{"compound": "(100) AlBi5Ga4 surface", "space_group": "Imm2", "system": "9.0 Å thick film", "method": "GGA-PBE", "conduction band minimum below the vacuum level [eV]": 3.85}